Simulation summary

With PET-OMat-S (machine-learned potential), we obtain for a (100)-oriented surface of monoclinic VAu (P21/m, No. 11) (5.5 Å thick film) an E_surf of 1.16 J/m^2. With HSE06, we obtain for the (100) surface of AgVF6 (C2/m) (3.9 Å film) (remark: doubtful: it includes the strain energy of another functional's geometry) an E_surf of 0.06 J/m^2. With r²SCAN, we obtain for a (001)-oriented surface of orthorhombic Sc6Ru5Sn (Immm, No. 71) (13.5 Å thick film) an E_surf of 2.22 J/m^2. With r²SCAN+SOC, we obtain for a (10-10)-oriented surface of hexagonal ZrRh3Ge2 (P63/mmc, No. 194) (11.0 Å thick film) (remark: doubtful: it includes the strain energy of another functional's geometry) an E_surf of 1.92 J/m^2.